Simulation summary

Within r2SCAN+D3(BJ), a neutral sulfur interstitial in ordered PtS0.5Se1.5 in P3m1, No. 156 (24-atom supercell, elemental reference states) is found to have a defect formation enthalpy ΔH_f of 1.34 eV.
A neutral Si vacancy (next to 2 Si and 2 Sn) in SnSi3 in P-4m2 (32-atom cell, Si-rich) was studied in PBEsol, where its defect formation enthalpy ΔH_f equals 1.61 eV.
Hf substituting for Pd (site 3 of 3) in vysotskite (PdS) in P42/m (1 in 16) was studied in HSE06, where its computed widest band gap in the vicinity of the Fermi level equals 0.800 eV and its computed electronic gap between occupied and empty levels equals 0.000 eV. Experiment gives PdS (P42/m) a band gap of 1.6 eV (approximate, n-type).
Within r2SCAN+rVV10, a substitutional lead impurity at the zirconium site (site 3 of 3) in ZrNbCN in P3m1, No. 156 (1 of 12 replaced) is found to have an average DOS within approximately ±0.4 eV of the Fermi level of 0.273 states/eV per atom.
Within HISS+SOC, the (001) surface of KAl2NbO6 in C2/c (8.5 Å film) is found to have a computed E_gap of 5.07 eV.
A neutral Ir vacancy (8-fold site) in Ir3RhIn4 in I4/mmm (32-atom cell) was studied in r²SCAN, where its average DOS within approximately ±0.4 eV of the Fermi level equals 0.456 states/eV per atom.
Within r2SCAN+SOC, the (100) surface of Zn2Ga2Al3 in C2/m (22.8 Å film) is found to have an average DOS within approximately ±0.2 eV of the Fermi level of 0.341 states/eV per atom.
Ti8Ir2AgAu in I4/mmm, No. 139 was studied in PBEsol, where its volume per atom equals 15.8 Å³/atom.
Within MS0, Ge substituting for Pb in HPb2PF10 in P-1 (1 in 4) (remark: doubtful: it includes the strain energy of another functional's geometry) is found to have a substitutional energy of 1.03 eV.
NaAg4Cl5 in I4/mmm, No. 139 was studied in mTASK, where its computed E_gap equals 2.92 eV.
A neutral Se-on-Mg antisite in MgSe2 in Pnnm (24-atom cell) was studied in r²SCAN, where its average outward displacement of the defect's nearest neighbors equals 0.173 Å and its maximum host-atom displacement Δr_max equals 0.621 Å.
Nb6MoRu in I4/mmm, No. 139 was studied in r²SCAN, where its a equals 4.569 Å, its unit-cell parameter c equals 13.07 Å, its volumetric mass density equals 9.187 g/cm^3, its average nearest-neighbor distance equals 2.791 Å and its closest atom–atom distance equals 2.780 Å.
A substitutional strontium impurity at the molybdenum site in MoAl5 in C2/c, No. 15 (1 of 6 replaced) was studied in HSE06, where its average DOS within approximately ±0.4 eV of the Fermi level equals 0.227 states/eV per atom.
The (110) surface plane of Ti2Fe in I4/mmm, No. 139 (12.5 Å thick) was studied in EAM (force field), where its surface energy per unit area equals 1.62 J m-2.
A two-dimensional (2D) nanosheet of WSSe in Pnma, No. 62 (3-layer-thick film) was studied in r²SCAN, where its ionization potential equals 5.17 eV.
Within PBEsol, a substitutional indium impurity at the silicon site in diiron silicide in P-3m1, No. 164 (1 of 12 replaced) is found to have an average DOS within approximately ±0.4 eV of the Fermi level of 0.742 states/eV per atom, a spin polarization around the Fermi energy of 20.95 %, a net spin magnetisation per cell of 23.5 Bohr magnetons and a maximum spin magnetic moment on a single atom of 2.519 Bohr magnetons.